DFT results

Within HSE06 on r2SCAN geometries, InAs (F-43m) with Sn on 3.7% of the In sites (6.6×10²⁰ cm⁻³) (periodic array of neutral dopants, at the undoped r2SCAN+rVV10 lattice, no spin-orbit coupling) (remark: this method missed its lab check; the Fermi level is uncertain; the sampled k-points may miss some valleys) is found to have an EF − E_VBM of 1.707 eV and an upward shift of the absorption onset energy of 1.436 eV.

ZnO (P63mc) with B on 6.25% of the Zn sites (2.6×10²¹ cm⁻³) (periodic array of neutral dopants, at the undoped r2SCAN lattice, no spin-orbit coupling) was studied in HSE06 on r2SCAN geometries (remark: this method missed its lab check; the Fermi level is uncertain), where its EF − E_VBM equals 3.705 eV and its upward shift of the absorption onset energy equals 1.429 eV.

Sb-doped In2O3 (Ia-3, 9.5×10²⁰ cm⁻³, 3.12% of In sites substituted) (dopants: neutral and periodic, site neighbors: 6 O, lattice: undoped r2SCAN, site symmetry: -3, SOC: off) was studied in r2SCAN (remark: the same calculation in HSE06 missed its lab check; another form is close in energy, and other methods may prefer it; the Fermi level is uncertain), where its EF − E_VBM equals 3.174 eV and its upward shift of the absorption onset energy equals 1.551 eV.

monoclinic β-Ga2O3 (C2/m) with 1.67% of the O atoms replaced by H (9.5×10²⁰ cm⁻³) (r2SCAN cell dimensions of the dopant-free crystal, periodic neutral dopants, site 3-fold coordinated by Ga (1 of these tetrahedral), local point group m, spin-orbit effects excluded) was studied in r2SCAN (remark: the same calculation in HSE06 missed its lab check; another form is close in energy, and other methods may prefer it; the Fermi level is uncertain), where its EF − E_VBM equals 3.950 eV and its upward shift of the absorption onset energy equals 0.992 eV.

Within r2SCAN, diamond-structure Si (Fd-3m) in which As replaces 0.781% of the atoms (N_As = 3.9×10²⁰ cm⁻³) (periodically repeated neutral dopants, lattice constants fixed at the undoped r2SCAN values, no SOC) (remark: the same calculation in HSE06 missed its lab check) is found to have an EF − E_VBM of 0.921 eV, an electron optical effective mass of 0.344 m₀ and a bare free-carrier plasmon energy of 1.25 eV.

InGaZnO4 (R3m) with H on 1.56% of the O sites (7.7×10²⁰ cm⁻³) (crystal with Ga and Zn in separate layers, periodic array of neutral dopants, site beside 1 Ga and 3 Zn, at the undoped r2SCAN lattice, no spin-orbit coupling) was studied in r2SCAN (remark: the same calculation in HSE06 missed its lab check; the Fermi level is uncertain), where its EF − E_VBM equals 2.779 eV and its upward shift of the absorption onset energy equals 1.038 eV.

Within LAK on r2SCAN geometries, diamond-structure Si (Fd-3m) in which Bi replaces 0.463% of the atoms (N_Bi = 2.3×10²⁰ cm⁻³) (periodically repeated neutral dopants, lattice constants fixed at the undoped r2SCAN values, no SOC) (remark: the same calculation in HSE06 missed its lab check) is found to have an EF − E_VBM of 1.230 eV, an electron optical effective mass of 0.342 m₀ and a bare free-carrier plasmon energy of 0.963 eV.

Within r2SCAN, InGaZnO4 (R3m) with Zr on 4% of the Ga sites (4.9×10²⁰ cm⁻³) (crystal with Ga and Zn in separate layers, periodic array of neutral dopants, at the undoped r2SCAN lattice, no spin-orbit coupling) (remark: the same calculation in HSE06 missed its lab check) is found to have an EF − E_VBM of 2.556 eV, an upward shift of the absorption onset energy of 0.814 eV, an electron optical effective mass of 0.360 m₀ and a bare free-carrier plasmon energy of 1.37 eV.

Within HSE06 on r2SCAN geometries, InGaZnO4:Ti (R3m, 11.1% substitution on the Ga site, [Ti] = 1.4×10²¹ cm⁻³) (ordered uncharged dopants in a crystal with separate gallium and zinc layers, r2SCAN-optimized lattice of the undoped material, spin-orbit effects ignored) (remark: this method missed its lab check) is found to have an EF − E_VBM of 4.277 eV, an upward shift of the absorption onset energy of 1.295 eV, an electron optical effective mass of 0.494 m₀ and a bare free-carrier plasmon energy of 1.95 eV.

selenium-doped P6₃mc GaN with 1.39% substitution on the nitrogen sublattice (6.1×10²⁰ dopant atoms/cm³) (periodically repeated neutral dopants, lattice constants fixed at the undoped r2SCAN values, no SOC) was studied in TASK on r2SCAN geometries (remark: the same calculation in HSE06 missed its lab check), where its EF − E_VBM equals 3.899 eV, its upward shift of the absorption onset energy equals 1.044 eV, its electron optical effective mass equals 0.365 m₀ and its bare free-carrier plasmon energy equals 1.52 eV.

ZnO (P63mc) with Zr on 6.25% of the Zn sites (2.6×10²¹ cm⁻³) (periodic array of neutral dopants, at the undoped r2SCAN lattice, no spin-orbit coupling) was studied in r2SCAN (remark: the same calculation in HSE06 missed its lab check), where its EF − E_VBM equals 3.356 eV, its upward shift of the absorption onset energy equals 2.469 eV, its electron optical effective mass equals 0.740 m₀ and its bare free-carrier plasmon energy equals 3.14 eV.

Within r2SCAN, heavily doped SiGe (F-43m) with 0.926% substitution of Ge by Bi ([Bi] = 2.2×10²⁰ cm⁻³) (ordered alloy, periodic dopants in charge state q = 0, undoped lattice parameters from r2SCAN, w/o SOC) (remark: the same calculation in HSE06 missed its lab check) is found to have an EF − E_VBM of 0.858 eV, an electron optical effective mass of 0.352 m₀ and a bare free-carrier plasmon energy of 0.922 eV.

β-phase Ga2O3 (C2/m) at a doping level of 1.6×10²¹ cm⁻³ (Hf substituting for 4.17% of the Ga atoms) (uncharged dopants in a regular array, each next to 6 oxygen atoms, r2SCAN lattice as before doping, mirror-only site symmetry, SOC ignored) was studied in LAK on r2SCAN geometries (remark: the same calculation in HSE06 missed its lab check), where its EF − E_VBM equals 4.666 eV, its upward shift of the absorption onset energy equals 1.434 eV, its electron optical effective mass equals 0.489 m₀ and its bare free-carrier plasmon energy equals 2.11 eV.

As-doped 3C-SiC (F-43m) with 3.7% of the Si sites substituted (1.8×10²¹ cm⁻³) (periodically repeated neutral dopants, lattice constants fixed at the undoped r2SCAN values, no SOC) was studied in LAK on r2SCAN geometries (remark: the same calculation in HSE06 missed its lab check), where its EF − E_VBM equals 2.768 eV, its electron optical effective mass equals 0.391 m₀ and its bare free-carrier plasmon energy equals 2.51 eV.

Within TASK on r2SCAN geometries, InGaZnO4:Nb (R3m, 11.1% substitution on the Zn site, [Nb] = 1.4×10²¹ cm⁻³) (ordered uncharged dopants in a crystal with separate gallium and zinc layers, r2SCAN-optimized lattice of the undoped material, spin-orbit effects ignored) (remark: the same calculation in HSE06 missed its lab check; the Fermi level is uncertain) is found to have an EF − E_VBM of 4.072 eV and an upward shift of the absorption onset energy of 1.410 eV.

Within HSE06 on r2SCAN geometries, heavily doped GaAs (F-43m) with 3.12% substitution of Ga by Si ([Si] = 6.9×10²⁰ cm⁻³) (periodically repeated neutral dopants, lattice constants fixed at the undoped r2SCAN values, no SOC) (remark: this method missed its lab check; the sampled k-points may miss some valleys) is found to have an EF − E_VBM of 1.942 eV, an upward shift of the absorption onset energy of 0.693 eV, an electron optical effective mass of 0.197 m₀ and a bare free-carrier plasmon energy of 2.19 eV.

heavily doped GaAs (F-43m) with 3.7% substitution of Ga by Sn ([Sn] = 8.1×10²⁰ cm⁻³) (periodically repeated neutral dopants, lattice constants fixed at the undoped r2SCAN values, no SOC) was studied in r2SCAN (remark: the same calculation in HSE06 missed its lab check; the sampled k-points may miss some valleys), where its EF − E_VBM equals 1.663 eV, its upward shift of the absorption onset energy equals 0.780 eV, its electron optical effective mass equals 0.208 m₀ and its bare free-carrier plasmon energy equals 2.32 eV.

monoclinic β-Ga2O3 (C2/m) with 2.5% of the Ga atoms replaced by Ce (9.5×10²⁰ cm⁻³) (charge-neutral periodic doping, site bonded to 6 oxygen atoms, cell fixed to the undoped r2SCAN lattice, no spin-orbit interaction) was studied in LAK on r2SCAN geometries (remark: the same calculation in HSE06 missed its lab check; dopant states pin the Fermi level, so the carrier count is an estimate), where its EF − E_VBM equals 3.817 eV and its upward shift of the absorption onset energy equals 0.575 eV.

3C-SiC (F-43m) with As on 1.56% of the C sites (7.6×10²⁰ cm⁻³) (periodic array of neutral dopants, at the undoped r2SCAN lattice, no spin-orbit coupling) was studied in LAK on r2SCAN geometries (remark: the same calculation in HSE06 missed its lab check; the Fermi level is uncertain), where its EF − E_VBM equals 2.384 eV.

Within TASK on r2SCAN geometries, InP (F-43m) with Si on 3.12% of the In sites (6.1×10²⁰ cm⁻³) (periodic array of neutral dopants, at the undoped r2SCAN+rVV10 lattice, no spin-orbit coupling) (remark: the same calculation in HSE06 missed its lab check; the band is ill-defined at some k-points; the Fermi level is uncertain; the sampled k-points may miss some valleys) is found to have an EF − E_VBM of 2.481 eV and an upward shift of the absorption onset energy of 0.743 eV.

Within HSE06 on r2SCAN geometries, ZnO:Hf (P63mc, [Hf] = 1.2×10²¹ cm⁻³, 2.78% of Zn sites) (periodically repeated neutral dopants, lattice constants fixed at the undoped r2SCAN values, no SOC) (remark: this method missed its lab check) is found to have an EF − E_VBM of 3.982 eV, an upward shift of the absorption onset energy of 1.692 eV, an electron optical effective mass of 0.520 m₀ and a bare free-carrier plasmon energy of 2.50 eV.

Within HSE06 on r2SCAN geometries, In2O3 (Ia-3) with Ta on 6.25% of the In sites (1.9×10²¹ cm⁻³) (periodic array of neutral dopants, site beside 6 O, at the undoped r2SCAN lattice, site symmetry 2, no spin-orbit coupling) (remark: this method missed its lab check; another form is close in energy, and other methods may prefer it; the band is ill-defined at some k-points) is found to have an EF − E_VBM of 4.677 eV and an upward shift of the absorption onset energy of 2.115 eV.

Si3Ge (P-4m2) with As on 4.17% of the Si sites (1.5×10²¹ cm⁻³) (ordered alloy, periodic array of neutral dopants, site beside 2 Si and 2 Ge, at the undoped r2SCAN lattice, site symmetry mm2, no spin-orbit coupling) was studied in r2SCAN (remark: the same calculation in HSE06 missed its lab check; another form is close in energy, and other methods may prefer it; the sampled k-points may miss some valleys), where its EF − E_VBM equals 1.068 eV, its electron optical effective mass equals 0.479 m₀ and its bare free-carrier plasmon energy equals 2.08 eV.

Ge (Fd-3m) with P on 0.463% of the Ge sites (2.0×10²⁰ cm⁻³) (periodic array of neutral dopants, at the undoped r2SCAN lattice, no spin-orbit coupling, conduction band edge taken at L) was studied in TASK on r2SCAN geometries (remark: the same calculation in HSE06 missed its lab check; the sampled k-points may miss some valleys), where its EF − E_VBM equals 0.956 eV, its upward shift of the absorption onset energy equals 0.271 eV, its electron optical effective mass equals 0.143 m₀ and its bare free-carrier plasmon energy equals 1.40 eV.

diamond-structure Ge (Fd-3m) in which As replaces 1.56% of the atoms (N_As = 6.8×10²⁰ cm⁻³) (neutral dopants in a periodic supercell, undoped r2SCAN lattice parameters, without SOC, CBM taken at L) was studied in HSE06 on r2SCAN geometries (remark: this method missed its lab check; the sampled k-points may miss some valleys), where its EF − E_VBM equals 1.064 eV, its upward shift of the absorption onset energy equals 0.390 eV, its electron optical effective mass equals 0.173 m₀ and its bare free-carrier plasmon energy equals 2.34 eV.

Within r2SCAN, GaAs (F-43m) with 6.25% of the As atoms replaced by Se (1.4×10²¹ cm⁻³) (periodically repeated neutral dopants, lattice constants fixed at the undoped r2SCAN values, no SOC) (remark: the same calculation in HSE06 missed its lab check; the Fermi level is uncertain; the sampled k-points may miss some valleys) is found to have an EF − E_VBM of 1.809 eV and an upward shift of the absorption onset energy of 0.968 eV.

Sn-doped In2O3 (Ia-3, 9.5×10²⁰ cm⁻³, 3.12% of In sites substituted) (dopants: neutral and periodic, site neighbors: 6 O, lattice: undoped r2SCAN, site symmetry: -3, SOC: off) was studied in TASK on r2SCAN geometries (remark: the same calculation in HSE06 missed its lab check; another form is close in energy, and other methods may prefer it), where its EF − E_VBM equals 3.684 eV, its upward shift of the absorption onset energy equals 1.030 eV, its electron optical effective mass equals 0.398 m₀ and its bare free-carrier plasmon energy equals 1.82 eV.

InGaZnO4:Hf (R3m, 11.1% substitution on the In site, [Hf] = 1.4×10²¹ cm⁻³) (crystal with separate Ga and Zn layers, neutral dopants in a periodic supercell, undoped r2SCAN lattice parameters, Cs site symmetry, without SOC) was studied in TASK on r2SCAN geometries (remark: the same calculation in HSE06 missed its lab check; another form is close in energy, and other methods may prefer it), where its EF − E_VBM equals 3.880 eV, its upward shift of the absorption onset energy equals 1.224 eV, its electron optical effective mass equals 0.489 m₀ and its bare free-carrier plasmon energy equals 1.96 eV.

Within LAK on r2SCAN geometries, titanium-doped P6₃mc ZnO with 2.08% substitution on the zinc sublattice (8.8×10²⁰ dopant atoms/cm³) (periodically repeated neutral dopants, lattice constants fixed at the undoped r2SCAN values, no SOC) (remark: the same calculation in HSE06 missed its lab check; the Fermi level is uncertain) is found to have an EF − E_VBM of 2.852 eV and an upward shift of the absorption onset energy of 1.568 eV.

InP (F-43m) with Se on 6.25% of the P sites (1.2×10²¹ cm⁻³) (periodic array of neutral dopants, at the undoped r2SCAN+rVV10 lattice, no spin-orbit coupling) was studied in TASK on r2SCAN geometries (remark: the same calculation in HSE06 missed its lab check; the sampled k-points may miss some valleys), where its EF − E_VBM equals 2.629 eV, its upward shift of the absorption onset energy equals 0.929 eV, its electron optical effective mass equals 0.308 m₀ and its bare free-carrier plasmon energy equals 2.34 eV.

Within r2SCAN, P-doped 4H-SiC (P6₃mc, 0.781% of C sites substituted, 3.8×10²⁰ cm⁻³) (periodic supercell, dopant charge state q = 0, k site next to 4 Si, undoped r2SCAN cell parameters, site point group 3m, SOC not included) (remark: the same calculation in HSE06 missed its lab check; another form is close in energy, and other methods may prefer it) is found to have an EF − E_VBM of 2.764 eV.

Within TASK on r2SCAN geometries, Sb-doped 3C-SiC (F-43m) with 6.25% of the Si sites substituted (3.0×10²¹ cm⁻³) (periodically repeated neutral dopants, lattice constants fixed at the undoped r2SCAN values, no SOC) (remark: the same calculation in HSE06 missed its lab check) is found to have an EF − E_VBM of 2.911 eV, an electron optical effective mass of 0.388 m₀ and a bare free-carrier plasmon energy of 3.28 eV.